Simulation summary

When Ta2NbPd6Al3 in Cmmm, No. 65 is calculated with SCAN (remark: doubtful: it includes the strain energy of another functional's geometry), the energy of mixing from NbPd2Al and TaPd2Al in the P4/mmm structure is -1.004 meV/atom.